| crystal | symmetry | case | functional | remark | result |
|---|---|---|---|---|---|
| decomposition of adsorbed cyclic CH(O)CHCHCHCH to adsorbed cyclopentadienyl and adsorbed atomic oxygen on the (111) surface of molybdenum | - | - | r2SCAN+rVV10//rev-vdW-DF2 | the same calculation in rev-vdW-DF2 missed its lab check | forward activation barrier from the adsorbed reactant 0.24 eV |
| reaction 2 Ni(tmeda)Cl2(g) + 10 Al(CH3)2Cl(g) → Ni2Al3(s) + 7 Al(CH3)Cl2(g) + 2 tmeda(g) + 13 CH3(g) | - | tmeda: tetramethylethylenediamine | r2SCAN+rVV10//rev-vdW-DF2 | this method missed its lab check, putting depositions too far uphill | E_elec(products) − E_elec(reactants) 17.09 eV; ΔG_rxn (200 °C, each gas at 1 bar) 9.27 eV; ΔG_rxn (300 °C, each gas at 1 bar) 7.93 eV; ΔG_rxn (400 °C, each gas at 1 bar) 6.59 eV |
| amorphous InGaZnO4 | - | Ga atom (neighbours O at 1.84, 1.84 and 1.87 Å; nearest metal Zn at 2.85 Å; 1.67 Å from the defect) with the most spin in its sphere at an O vacancy (charge +1; the missing O was bonded to 1 In, 1 Ga and 1 Zn; nearest metals Ga at 1.7 Å, Zn at 2.1 Å, In at 2.2 Å, Zn at 2.8 Å and Zn at 3.0 Å) | r²SCAN | a learned potential made the glass; this form is never the stable one in HSE06 | s-orbital spin population in the atom's PAW sphere 0.085 electrons; l = 1 projected spin population in the atom's PAW augmentation sphere 0.104 electrons; spin-up minus spin-down d occupation in the atom's PAW sphere 0.007 electrons |
| amorphous SiO2 surface with an OH density of 4.1 nm⁻² | - | tetrakis(dimethylamido)hafnium adsorbed on a full inhibitor layer of acetic acid (bound by AcOH + OH* → C2H3O2* + H2O; 3.4 per nm²), 1.45 nm² cell, gas at 10 Pa | transition-state theory on ωB97M-V//r2SCAN+rVV10 | not checked against measurements; one patch of a glass that a learned potential made; the slab has a lower form; with estimated vibrations | log10 θ_mol,eq (fractional, non-reactive) at 250 °C -7.9 |
| amorphous InGaZnO_x (In/Ga/Zn molar ratio 2/2/1) | - | O atom (bonded to 1 In and 2 Ga; 3.32 Å from the defect) at interstitial H (charge +1; as a hydroxyl; nearest metals Ga at 2.4 Å, In at 2.5 Å, Zn at 2.8 Å, Ga at 2.9 Å and In at 3.4 Å) | r²SCAN | such values missed their lab check; a learned potential made the glass | ¹⁷O quadrupolar coupling constant C_Q 4.93 MHz; quadrupole asymmetry parameter η 0.86 |
| hcp Ru | P63/mmc | V migration by the vacancy mechanism, path: the lowest for long-range travel, on Ru's site, paired with a vacancy of Ru | RPBE | - | diffusion energy barrier 1.88 eV |
| the 180° domain wall on (110) in tetragonal BaTiO3 | - | at -2% biaxial strain across the polar axis | r²SCAN | the same calculation in r2SCAN+rVV10 missed its lab check | wall thickness 2ξ for a tanh profile 3.0 Å |
| anatase titanium dioxide | - | silicon interstitial | r2SCAN with HSE06 band edges + a hydrogenic model with r2SCAN's band mass | a lower state may be missing; the host's gap is unsure | charge-state transition level (0/+) referenced to the VBM 3.63 eV; charge-state transition level (0/+) under the CBM 0.00 eV |